DFT results

Task: estimate the r²SCAN result for Mg7Li5 (space group #12).
Answer: Li–Li nearest-neighbor distance 2.91 Å, minimum lithium–magnesium bond distance d_min 2.93 Å and Mg–Mg nearest-neighbor distance 3.01 Å

Task: estimate the r²SCAN result for BaBePuN3 (space group P21/m).
Answer: minimum beryllium–nitrogen bond distance d_min 1.68 Å, minimum plutonium–nitrogen bond distance d_min 2.19 Å and minimum barium–nitrogen bond distance d_min 2.87 Å

Task: estimate the r²SCAN result for Sn2Sc6CO (space group #225).
Answer: minimum scandium–carbon bond distance d_min 2.22 Å, minimum scandium–oxygen bond distance d_min 2.26 Å and minimum scandium–tin bond distance d_min 3.17 Å

Q: What does r2SCAN+rVV10 give for C10H17NO3S (space group P-1)?
A: The minimum hydrogen–nitrogen bond distance d_min is 1.03 Å, the minimum carbon–hydrogen bond distance d_min is 1.08 Å, the C–C nearest-neighbor distance is 1.39 Å and the minimum oxygen–sulfur bond distance d_min is 1.46 Å.